Crystal, Case, Method, Remark, Result
vacuum-separated HfO2 (100) slab containing 6 cation planes and constructed from the non-centrosymmetric orthorhombic structure (space group Pca2_1), "polar axis c, with 1 HCl taken up on each face per 25 Å² cell", r2SCAN+rVV10, not checked against measurements, "vertical distance from cation layer 1 to cation layer 2, counted from the surface and averaged over the upper and lower faces 2.627 Å; vertical distance from cation layer 2 to cation layer 3, counted from the surface and averaged over the upper and lower faces 2.624 Å; vertical distance from cation layer 3 to cation layer 4, counted from the surface and averaged over the upper and lower faces 2.621 Å"
"substrate-free ZrO2 film 6 cation layers thick, cut parallel to the (100) plane of the monoclinic P21/c crystal", with 3 H2O taken up on each face per 28 Å² cell, r2SCAN+rVV10, not checked against measurements, "vertical distance from cation layer 1 to cation layer 2, counted from the surface and averaged over the upper and lower faces 2.258 Å; vertical distance from cation layer 2 to cation layer 3, counted from the surface and averaged over the upper and lower faces 2.800 Å; vertical distance from cation layer 3 to cation layer 4, counted from the surface and averaged over the upper and lower faces 2.264 Å"
a free-standing (-101) film of 8 cation layers cut from monoclinic (P21/c) Hf0.5Zr0.5O2, "Hf and Zr in alternate planes, at +1.5% biaxial strain, bare", r2SCAN+rVV10, not checked against measurements, "vertical distance from cation layer 1 to cation layer 2, counted from the surface and averaged over the upper and lower faces 1.702 Å; vertical distance from cation layer 2 to cation layer 3, counted from the surface and averaged over the upper and lower faces 1.816 Å; vertical distance from cation layer 3 to cation layer 4, counted from the surface and averaged over the upper and lower faces 1.977 Å; vertical distance from cation layer 4 to cation layer 5, counted from the surface and averaged over the upper and lower faces 1.852 Å"